Computed values

We ran r²SCAN+U+rVV10 on FeI2Cl2 in Cmmm and found that its calculated E_g is 0.00 eV.
We ran DFT-HSE06 on monoclinic C6H15N3O7 in #15 and found that its calculated E_g is 5.66 eV.
When rhombohedral CaLa2NbO6 in #148 is calculated with DFT-HSE06, the calculated E_g is 1.76 eV.
When rhombohedral magnesium orthovanadate in #166 is calculated with DFT-HSE06, the calculated E_g is 4.98 eV. When Mg3V2O8 (Cmce) is measured, the optical gap is 3.85 eV (fundamental absorption boundary, optical absorption).
We ran DFT-HSE06 on rhombohedral cesium bromate in #160 and found that its calculated E_g is 5.63 eV.
We ran DFT-HSE06 on rhombohedral CeDy3Rb3Se8 in #166 (remark: 4f levels left out) and found that its calculated E_g is 1.95 eV.
We ran DFT-HSE06 on Ca2HfO4 in Pbca and found that its calculated E_g is 6.07 eV.
We ran r²SCAN+rVV10 on monoclinic C7H9BrCuN in #15 and found that its calculated E_g is 1.47 eV.
When monoclinic Ba3N6Si2Sr2 in #15 is calculated with DFT-HSE06, the calculated E_g is 2.28 eV.
When tetragonal Ge3Ir4La2Ta in #115 is calculated with DFT-r2SCAN, the calculated E_g is 0.00 eV.
We ran DFT-HSE06 on monoclinic CeK2N4U in #10 and found that its calculated E_g is 2.65 eV.
When tetragonal Au4SnZn4 in #87 is calculated with DFT-HSE06, the calculated E_g is 0.00 eV.